Simulation summary

Q: What does r2SCAN give for a Ga atom (with a share of the trapped electrons; neighbours O at 1.88, 1.91 and 1.93 Å; nearest metal Zn at 2.51 Å; 1.46 Å from the defect) at an O vacancy (charge 0; the missing O was bonded to 1 In, 1 Ga and 1 Zn; nearest metals Ga at 1.5 Å, Zn at 1.7 Å, In at 2.3 Å, Zn at 3.0 Å and Zn at 3.2 Å) in low-density a-InGaZnO$_{4}$ model with ρ = 5.24 g·cm⁻³ (remark: such values missed their lab check; a learned potential made the glass; the structure isn't a minimum in HSE06)?
A: The nuclear quadrupole coupling constant C_Q of ⁷¹Ga is 20.5 MHz and the electric-field-gradient (EFG) asymmetry η is 0.47.